## trigonal ordered Cd₀.₅Zn₀.₅S [P3m1, no. 156]
DFT (LDA) results
remark: doubtful
average high-frequency dielectric constant: 6.547

## tetragonal AlGa₂PAs₂ [I-4m2, no. 119]
DFT-PBEsol results
remark: doubtful
average high-frequency dielectric constant: 11.38
isotropically averaged refractive index n(λ → ∞): 3.373

## wurtzite AlAs [P6₃mc, no. 186], +2% biaxial strain in the (0001) plane
DFT-PBE results
remark: doubtful
average high-frequency dielectric constant: 9.702
isotropically averaged refractive index n(λ → ∞): 3.115
experiment: unstrained AlAs (F-43m): electronic permittivity 8.5; unstrained AlAs (zincblende, F-43m): refractive index 3.2 (298 K)

## trigonal ordered Hf₀.₅Zr₀.₅S₁.₅Se₀.₅ [P3m1, no. 156]
PBE+D3(BJ) results
remark: doubtful
average high-frequency dielectric constant: 11.08
isotropically averaged refractive index n(λ → ∞): 3.329

## rhombohedral InYN₂ [R-3m, no. 166]
DFT-PBE results
average high-frequency dielectric constant: 8.687

## zinc-blende CdS, -2% uniaxial strain along [001]
DFT-PBEsol results
remark: doubtful
average high-frequency dielectric constant: 6.481
isotropically averaged refractive index n(λ → ∞): 2.546
experiment: unstrained CdS (hawleyite, F-43m): refractive index 2.5 (at 589 nm); unstrained CdS (zincblende, F-43m): electronic permittivity 5.27

## rhombohedral AlInCdO₄ [R3m, no. 160], +0.75% biaxial strain in the (0001) plane
DFT-PBEsol results
remark: doubtful
average high-frequency dielectric constant: 4.641
isotropically averaged refractive index n(λ → ∞): 2.154

## TiSi3C4 [P3m1]
DFT (LDA) results
remark: doubtful
average high-frequency dielectric constant: 10.72
isotropically averaged refractive index n(λ → ∞): 3.274